Simulation summary

When the aqueous oxidation of the Ge-H bond of GeH(GeH3)2-H (a cluster model of germanium) by peracetic acid with HF (3 further explicit waters, etchant at 1 mol/L, its parts already together, one-step oxidation) is calculated with ωB97M-V/SMD//B3LYP-D4 (remark: this method missed its lab check), the free energy of the pre-reaction complex with respect to the isolated reactants at 25 °C is 20.3 kJ mol⁻¹ and the ΔG(separated reactants → product complex) at 25 °C is -341.4 kJ mol⁻¹. We ran ωB97M-V/SMD//B3LYP-D4 on the aqueous oxidation of the Si-Si bond of Si(SiH3)F2-SiH3 (a cluster model of silicon) by Cl2 (3 further explicit waters, etchant at 1 mol/L, multistep oxidation) (remark: this method missed its lab check) and found that its free energy of the pre-reaction complex with respect to the isolated reactants at 25 °C is 25.5 kJ mol⁻¹, its relative Gibbs energy of TS1 (Si-O bond forming and H transfer, 25 °C, separated reactants taken as zero) is 59.0 kJ mol⁻¹, its Gibbs free energy of the intermediate (adduct) relative to the separated reactants at 25 °C is 37.1 kJ mol⁻¹, its relative free energy ΔG of transition state 2 (Si–Cl formation with rupture of Si–Si and Cl–Cl) at 25 °C with the separated reactants taken as zero is 64.7 kJ mol⁻¹ and its ΔG(separated reactants → product complex) at 25 °C is -401.7 kJ mol⁻¹. We ran ωB97M-V/C-PCM//B3LYP-D4 on the cleavage of the Ge–Ge bond in the Ge cluster model GeH2(GeH3)-GeH3 by aqueous OH⁻ (direct reaction in 1 M etchant without forming an adduct, 3 extra explicit solvent waters) (remark: this method missed its lab check) and found that its free energy of the pre-reaction complex with respect to the isolated reactants at 25 °C is 45.7 kJ mol⁻¹, its Gibbs energy with respect to the infinitely separated reactants of the intermediate with the bond cleaved and a new group attached to the centre at 25 °C is 79.4 kJ mol⁻¹, its free energy of the hydrogen-transfer transition state TS2 with respect to the isolated reactants at 25 °C is 101.6 kJ mol⁻¹ and its ΔG(separated reactants → product complex) at 25 °C is 39.8 kJ mol⁻¹. We ran DLPNO-CCSD(T)/CBS//B3LYP-D4 plus ωB97M-V/SMD solvation on the Si–O bond-breaking reaction between H2O and the organosilicate low-k model compound Si(OSiH3)2(CH3)-OSiH3 in the aqueous phase (extra explicit H2O: 3, medium: pure water, mechanism: associative) (remark: this method missed its lab check) and found that its free energy of the pre-reaction complex with respect to the isolated reactants at 25 °C is 28.5 kJ mol⁻¹, its free energy of TS1 with respect to the isolated reactants at 25 °C (Si–O formation with 2 H transfers) is 128.6 kJ mol⁻¹, its Gibbs free energy at 25 °C of adduct intermediate Int1 referenced to the infinitely separated reactants is 119.3 kJ mol⁻¹, its ΔG of the second intermediate vs. separated reactants (adduct, 25 °C) is 106.5 kJ mol⁻¹, its G(TS3) − G(separated reactants) at 25 °C for Si–O bond breaking with 3 H transfers is 122.9 kJ mol⁻¹ and its ΔG(separated reactants → product complex) at 25 °C is 35.8 kJ mol⁻¹. We ran LC-ωPBE-D3(BJ)/SMD//B3LYP-D4 on the Ge–Ge bond-breaking reaction between water and GeH2(GeH3)-GeH3 (a cluster representing germanium) under aqueous conditions with H3PO4 as the assisting species (direct reaction in 1 M etchant without forming an adduct, 3 extra explicit solvent waters) (remark: this method missed its lab check) and found that its free energy of the pre-reaction complex with respect to the isolated reactants at 25 °C is 23.1 kJ mol⁻¹, its ΔG‡ of the first step (concerted Ge–O formation and Ge–Ge cleavage) measured from the separated reactants at 25 °C is 190.3 kJ mol⁻¹, its Gibbs energy with respect to the infinitely separated reactants of the intermediate with the bond cleaved and a new group attached to the centre at 25 °C is 171.0 kJ mol⁻¹ and its ΔG(separated reactants → product complex) at 25 °C is 43.8 kJ mol⁻¹. We ran ωB97M-V/C-PCM//B3LYP-D4 on aqueous Si-O bond rupture in the Si(NH2)(OH)2-OSiH3 cluster model of Si oxynitride with HF and H3O⁺ as co-reactants (1 M pre-complexed etchant, +3 explicit H2O, associative route) (remark: this method missed its lab check) and found that its free energy of the pre-reaction complex with respect to the isolated reactants at 25 °C is -33.5 kJ mol⁻¹, its first transition-state free energy referenced to the reactants at infinite separation (silicon–fluorine bond formation, 25 °C) is -12.3 kJ mol⁻¹, its Gibbs free energy of the intermediate (adduct) relative to the separated reactants at 25 °C is -54.2 kJ mol⁻¹, its Gibbs free energy of TS2 (Si–O bond cleavage with H transfer) relative to the separated reactants at 25 °C is -24.8 kJ mol⁻¹ and its ΔG(separated reactants → product complex) at 25 °C is -22.6 kJ mol⁻¹. When HF2⁻-mediated V–O bond scission in the V2O5 model cluster VO(OH)2-OVO(OH)2 in water (3 additional explicit waters, etchant concentration 1 mol/L, via initial coordination of the entering group to the metal) is calculated with ωB97M-V/SMD//B3LYP-D4 (remark: this method missed its lab check; includes the metal's uptake of water; the metal may hold too few waters; forms with a further bridge, which can be much lower, were left out), the free energy of the pre-reaction complex with respect to the isolated reactants at 25 °C is 15.4 kJ mol⁻¹, the relative Gibbs energy of TS1 (V-F bond forming and H transfer, 25 °C, separated reactants taken as zero) is 42.6 kJ mol⁻¹, the Gibbs free energy of the first intermediate (bond intact, new non-water ligand on the metal) relative to the separated reactants at 25 °C is -1.6 kJ mol⁻¹, the G(TS2) − G(separated reactants) for the V–F bond-forming and H-transfer step at 25 °C is 15.2 kJ mol⁻¹, the ΔG of the second intermediate vs. separated reactants (bond intact, new ligand other than H2O on the metal, 25 °C) is 10.3 kJ mol⁻¹ and the G(TS3, V-O breaking) − ΣG(isolated reactants) at 25 °C is 17.5 kJ mol⁻¹. We ran ωB97M-V/C-PCM//B3LYP-D4 on the aqueous cleavage of the B-F bond of [B(OH)3-F]⁻ by water (helped by HF) (3 further explicit waters, etchant at 1 mol/L, dissociative path) (remark: this method missed its lab check) and found that its free energy of the pre-reaction complex with respect to the isolated reactants at 25 °C is -3.4 kJ mol⁻¹, its Gibbs energy of the first transition state relative to the separated reactants (B-F breaks and H transfer, 25 °C) is 26.6 kJ/mol, its Gibbs energy of the first intermediate relative to the separated reactants (with the bond broken and nothing in its place, 25 °C) is -9.7 kJ/mol, its ΔG(separated reactants → TS2) at 25 °C with 2 H transfers in TS2 is 23.8 kJ mol⁻¹, its free energy of INT2 (bond broken, no replacement group bound) with respect to the isolated reactants at 25 °C is -11.8 kJ mol⁻¹ and its G(TS3, B-O forming) − G(separated reactants) at 25 °C is 20.2 kJ mol⁻¹. We ran DLPNO-CCSD(T)/CBS//B3LYP-D4 plus ωB97M-V/SMD solvation on Si–O bond cleavage in SiF3-OSi(OH)3 (a cluster model of SiO2) by F⁻ in aqueous solution (extra explicit waters: 3, etchant: 1 M, mechanism: associative) (remark: this method missed its lab check) and found that its free energy of the pre-reaction complex with respect to the isolated reactants at 25 °C is 21.3 kJ mol⁻¹, its Gibbs free energy at 25 °C of adduct intermediate Int1 referenced to the infinitely separated reactants is -36.7 kJ mol⁻¹, its ΔG‡(TS2) with respect to the separated reactants for Si–O bond formation at 25 °C is -6.9 kJ mol⁻¹, its ΔG of the second intermediate vs. separated reactants (adduct, 25 °C) is -21.7 kJ mol⁻¹, its Gibbs free energy change at 25 °C from the separated reactants to the third transition state (3 H transfers) is 20.3 kJ mol⁻¹ and its Gibbs energy ΔG at 25 °C of the third intermediate (an adduct) referenced to infinitely separated reactants is -1.7 kJ mol⁻¹. When the aqueous cleavage of the Sn-O bond of Sn(CH3)(OH)2-OSn(OH)2CH3 (a cluster model of a tin-oxo resist) by H2O2 (keeping its O-O bond) (3 further explicit waters, etchant at 1 mol/L, a path on which the metal first binds the new group) is calculated with PBE0-D3(BJ)/SMD//B3LYP-D4 (remark: this method missed its lab check; includes the metal's uptake of water; the metal may hold too few waters; forms with a further bridge, which can be much lower, were left out), the free energy of the pre-reaction complex with respect to the isolated reactants at 25 °C is -1.7 kJ mol⁻¹, the free energy of TS1 with respect to the isolated reactants at 25 °C (Sn–O formation with 2 H transfers) is 4.3 kJ mol⁻¹, the Gibbs free energy of the first intermediate (bond intact, new non-water ligand on the metal) relative to the separated reactants at 25 °C is -4.3 kJ mol⁻¹, the ΔG(separated reactants → TS2) at 25 °C with 2 H transfers in TS2 is 16.1 kJ mol⁻¹, the ΔG of the second intermediate vs. separated reactants (bond intact, new ligand other than H2O on the metal, 25 °C) is 2.2 kJ mol⁻¹ and the G(TS3, Sn-O breaking) − ΣG(isolated reactants) at 25 °C is 17.3 kJ mol⁻¹. When the cleavage of the Si–Ge bond by HF in water for the Si(GeH3)2(OH)-GeH3 cluster model of SiGe (extra explicit waters: 3, etchant: 1 M, mechanism: associative) is calculated with PBE0-D3(BJ)/SMD//B3LYP-D4 (remark: this method missed its lab check), the free energy of the pre-reaction complex with respect to the isolated reactants at 25 °C is 15.3 kJ mol⁻¹, the Gibbs free energy at 25 °C of adduct intermediate Int1 referenced to the infinitely separated reactants is 59.3 kJ mol⁻¹, the ΔG_TS2 relative to the free reactants (Si-Ge breaking, T = 25 °C) is 78.3 kJ mol⁻¹, the ΔG of the second intermediate vs. separated reactants (bond broken, new group bound to the center, 25 °C) is 67.8 kJ mol⁻¹ and the ΔG(separated reactants → product complex) at 25 °C is -53.8 kJ mol⁻¹. We ran LC-ωPBE-D3(BJ)/SMD//B3LYP-D4 on the aqueous cleavage of the Si-C bond of Si(OH)3-CH2SiH3 (a cluster model of SiC or SiCO) by HF with H3O⁺ (3 further explicit waters, etchant at 1 mol/L, its parts already together, dissociative path) (remark: this method missed its lab check) and found that its free energy of the pre-reaction complex with respect to the isolated reactants at 25 °C is 26.1 kJ mol⁻¹, its Gibbs free energy of the first transition state (H transfer) relative to the separated reactants at 25 °C is 152.8 kJ mol⁻¹, its IM1 Gibbs energy minus the sum of the isolated reactant Gibbs energies (bond unbroken, T = 25 °C) is 140.6 kJ mol⁻¹, its free energy of INT2 (bond broken, no replacement group bound) with respect to the isolated reactants at 25 °C is 122.5 kJ mol⁻¹ and its ΔG(separated reactants → product complex) at 25 °C is -72.8 kJ mol⁻¹. We ran ωB97M-V/C-PCM//B3LYP-D4 on the aqueous cleavage of the Si-O bond of Si(CH3)3-OSi(OH)3 (a cluster model of a silylated oxide or low-k film) by water (helped by H2PO4⁻) (direct reaction in 1 M etchant without forming an adduct, 3 extra explicit solvent waters) (remark: this method missed its lab check) and found that its free energy of the pre-reaction complex with respect to the isolated reactants at 25 °C is 1.0 kJ mol⁻¹, its transition-state free energy relative to infinitely separated reactants at 25 °C (new Si–O bond forms as old Si–O bond breaks, with 4 H transfers) is 120.8 kJ mol⁻¹ and its ΔG(separated reactants → product complex) at 25 °C is 11.1 kJ mol⁻¹. We ran PBE0-D3(BJ)/SMD//B3LYP-D4 on the cleavage of the Zr–O bond by HCl in water for the Zr(OH)2F-OZr(OH)3 cluster model of ZrO2 (pathway with the new ligand coordinating to the metal first, 3 additional explicit waters, preformed etchant complex at 1 mol/L) (remark: this method missed its lab check; includes the metal's uptake of water; the metal may hold too few waters; forms with a further bridge, which can be much lower, were left out) and found that its free energy of the pre-reaction complex with respect to the isolated reactants at 25 °C is -74.8 kJ mol⁻¹, its first transition-state free energy referenced to the reactants at infinite separation (zirconium–chlorine bond formation, 25 °C) is -57.1 kJ mol⁻¹, its Gibbs free energy of the intermediate (bond intact, new non-water ligand on the metal) relative to the separated reactants at 25 °C is -92.7 kJ mol⁻¹, its ΔG_TS2 relative to the free reactants (Zr-O breaking, T = 25 °C) is -46.5 kJ mol⁻¹ and its ΔG(separated reactants → product complex) at 25 °C is -66.5 kJ mol⁻¹. We ran ωB97M-V/C-PCM//B3LYP-D4 on the aqueous cleavage of the Ge-O bond of GeH3-OH by H2O2 (keeping its O-O bond) (extra explicit waters: 3, etchant: 1 M, mechanism: associative) (remark: this method missed its lab check) and found that its free energy of the pre-reaction complex with respect to the isolated reactants at 25 °C is 19.4 kJ mol⁻¹, its free energy of TS1 with respect to the isolated reactants at 25 °C (Ge–O formation with 4 H transfers) is 94.6 kJ mol⁻¹, its Gibbs free energy of the intermediate (adduct) relative to the separated reactants at 25 °C is 21.2 kJ mol⁻¹ and its ΔG(separated reactants → product complex) at 25 °C is 24.3 kJ mol⁻¹. When the aqueous oxidation of the Ge-Si bond of GeH-Si at a corner of a ten-atom cage cut from silicon and capped with H, as on a (111) face, with Si elsewhere (a cluster model of SiGe) by HO2⁻ (3 extra explicit H2O, [etchant] = 1 M, multistep oxidation pathway) is calculated with LC-ωPBE-D3(BJ)/SMD//B3LYP-D4 (remark: this method missed its lab check), the free energy of the pre-reaction complex with respect to the isolated reactants at 25 °C is 30.0 kJ mol⁻¹, the first transition-state free energy referenced to the reactants at infinite separation (silicon–oxygen bond formation, 25 °C) is 46.8 kJ mol⁻¹, the Gibbs energy change on forming the intermediate (bond not yet broken) from the isolated reactants at 25 °C is 27.7 kJ mol⁻¹, the Gibbs energy of the second transition state relative to the separated reactants (Ge-O forms, Ge-Si breaks and O-O breaks, 25 °C) is 79.7 kJ/mol and the ΔG(separated reactants → product complex) at 25 °C is -373.4 kJ mol⁻¹. We ran PBE0-D3(BJ)/SMD//B3LYP-D4 on the aqueous reaction of H3PO4 with Si(NHSiH3)(NH2)2–NHSiH3 (a molecular model of silicon nitride) to cleave the Si–N linkage (extra explicit waters: 3, etchant: 1 M, mechanism: associative) (remark: this method missed its lab check) and found that its free energy of the pre-reaction complex with respect to the isolated reactants at 25 °C is -16.9 kJ mol⁻¹, its first transition-state free energy referenced to the reactants at infinite separation (silicon–oxygen bond formation, 25 °C) is 5.2 kJ mol⁻¹, its Gibbs free energy at 25 °C of adduct intermediate Int1 referenced to the infinitely separated reactants is -34.6 kJ mol⁻¹, its ΔG(separated reactants → TS2) at 25 °C with 2 H transfers in TS2 is -17.1 kJ mol⁻¹, its ΔG of the second intermediate vs. separated reactants (adduct, 25 °C) is -40.3 kJ mol⁻¹ and its G(TS3, Si-N breaking) − ΣG(isolated reactants) at 25 °C is -25.1 kJ mol⁻¹. We ran ωB97M-V/C-PCM//B3LYP-D4 on the cleavage of the In–Sb bond by HBr in water for the InCl2(H2O)-SbH2 cluster model of InSb (pathway with the new ligand coordinating to the metal first, 3 additional explicit waters, preformed etchant complex at 1 mol/L) (remark: this method missed its lab check; includes the metal's uptake of water; the metal may hold too few waters) and found that its free energy of the pre-reaction complex with respect to the isolated reactants at 25 °C is 35.6 kJ mol⁻¹, its first transition-state free energy referenced to the reactants at infinite separation (indium–bromine bond formation, 25 °C) is 29.8 kJ mol⁻¹, its Gibbs free energy of the first intermediate (bond intact, new non-water ligand on the metal) relative to the separated reactants at 25 °C is -5.4 kJ mol⁻¹, its free energy of the hydrogen-transfer transition state TS2 with respect to the isolated reactants at 25 °C is 82.3 kJ mol⁻¹, its ΔG of the second intermediate vs. separated reactants (bond intact, new ligand other than H2O on the metal, 25 °C) is 15.5 kJ mol⁻¹ and its G(TS3, In-Sb breaking) − ΣG(isolated reactants) at 25 °C is 16.2 kJ mol⁻¹. We ran ωB97M-V/C-PCM//B3LYP-D4 on the cleavage of the In–As bond by HCl in water for the In(OH)2(H2O)-AsH2 cluster model of InAs (pathway with the new ligand coordinating to the metal first, 3 additional explicit waters, preformed etchant complex at 1 mol/L) (remark: this method missed its lab check; includes the metal's uptake of water; the metal may hold too few waters) and found that its free energy of the pre-reaction complex with respect to the isolated reactants at 25 °C is -55.3 kJ mol⁻¹, its first transition-state free energy referenced to the reactants at infinite separation (indium–chlorine bond formation, 25 °C) is -54.1 kJ mol⁻¹, its Gibbs free energy of the first intermediate (bond intact, new non-water ligand on the metal) relative to the separated reactants at 25 °C is -93.1 kJ mol⁻¹, its free energy of the hydrogen-transfer transition state TS2 with respect to the isolated reactants at 25 °C is 25.4 kJ mol⁻¹, its ΔG of the second intermediate vs. separated reactants (bond intact, new ligand other than H2O on the metal, 25 °C) is -28.7 kJ mol⁻¹ and its G(TS3, In-As breaking) − ΣG(isolated reactants) at 25 °C is -17.6 kJ mol⁻¹. When the cleavage of the Si–O bond in Si(CH3)3-OSi(OH)3 (a model cluster for a silylated oxide or low-k dielectric) by aqueous NH2O⁻ (extra explicit waters: 3, etchant: 1 M, mechanism: associative) is calculated with r2SCAN-D4/SMD//B3LYP-D4 (remark: this method missed its lab check), the free energy of the pre-reaction complex with respect to the isolated reactants at 25 °C is -28.7 kJ mol⁻¹, the first transition-state free energy referenced to the reactants at infinite separation (silicon–oxygen bond formation, 25 °C) is 68.8 kJ mol⁻¹, the Gibbs free energy of the intermediate (adduct) relative to the separated reactants at 25 °C is 48.9 kJ mol⁻¹, the ΔG_TS2 relative to the free reactants (Si-O breaking, T = 25 °C) is 64.1 kJ mol⁻¹ and the ΔG(separated reactants → product complex) at 25 °C is 7.7 kJ mol⁻¹. When the solution-phase Si-Si bond oxidation of Si(OH)3-SiH3 (Si cluster model, oxidizer: HOCl, solvent: water) (one-step oxidation, [etchant] = 1 M, 3 extra explicit H2O) is calculated with ωB97M-V/C-PCM//B3LYP-D4 (remark: this method missed its lab check), the free energy of the pre-reaction complex with respect to the isolated reactants at 25 °C is 19.8 kJ mol⁻¹, the Gibbs energy of the transition state relative to the separated reactants (2 Si-O bonds form, Si-Si breaks, O-Cl breaks and 3 H transfers, 25 °C) is 78.6 kJ/mol and the ΔG(separated reactants → product complex) at 25 °C is -472.6 kJ mol⁻¹. When Si–N bond scission by NH4⁺/HF2⁻ in water for the Si(OH)3-N(SiH3)2 cluster model of silicon nitride (1 M pre-complexed etchant, +3 explicit H2O, associative route) is calculated with PBE0-D3(BJ)/SMD//B3LYP-D4 (remark: this method missed its lab check), the free energy of the pre-reaction complex with respect to the isolated reactants at 25 °C is 15.4 kJ mol⁻¹, the relative Gibbs energy of TS1 (Si-F bond forming and H transfer, 25 °C, separated reactants taken as zero) is 53.6 kJ mol⁻¹, the Gibbs free energy at 25 °C of adduct intermediate Int1 referenced to the infinitely separated reactants is 37.7 kJ mol⁻¹, the free energy of the hydrogen-transfer transition state TS2 with respect to the isolated reactants at 25 °C is 73.0 kJ mol⁻¹, the ΔG of the second intermediate vs. separated reactants (adduct, 25 °C) is 31.2 kJ mol⁻¹ and the G(TS3, Si-N breaking) − ΣG(isolated reactants) at 25 °C is 31.9 kJ mol⁻¹. We ran ωB97M-V/SMD//B3LYP-D4 on the aqueous cleavage of the Si-O bond of Si(OSiH3)(CH3)2-OSiH3 (a cluster model of a low-k organosilicate) by HF with H3O⁺ (3 further explicit waters, etchant at 1 mol/L, its parts already together, direct path with no adduct) (remark: this method missed its lab check) and found that its free energy of the pre-reaction complex with respect to the isolated reactants at 25 °C is 32.2 kJ mol⁻¹, its ΔG‡ relative to separated reactants (Si–F forming, Si–O breaking, 3 H transfers, 25 °C) is 77.9 kJ mol⁻¹ and its ΔG(separated reactants → product complex) at 25 °C is 9.7 kJ mol⁻¹. When the aqueous cleavage of the Si-Si bond of Si(OSiH3)2(SiH3)-SiH3 (a cluster model of silicon under its native oxide) by water (3 further explicit waters, in pure water, direct path with no adduct) is calculated with ωB97M-V/SMD//B3LYP-D4 (remark: this method missed its lab check), the free energy of the pre-reaction complex with respect to the isolated reactants at 25 °C is 27.6 kJ mol⁻¹, the Gibbs energy change ΔG at 25 °C on going from the separate reactants to the first transition state (in which Si–O forms, Si–Si breaks and H is transferred) is 89.9 kJ mol⁻¹, the Gibbs energy with respect to the infinitely separated reactants of the intermediate with the bond cleaved and a new group attached to the centre at 25 °C is 70.7 kJ mol⁻¹, the ΔG(separated reactants → TS2) at 25 °C with 3 H transfers in TS2 is 74.3 kJ mol⁻¹ and the ΔG(separated reactants → product complex) at 25 °C is -100.4 kJ mol⁻¹.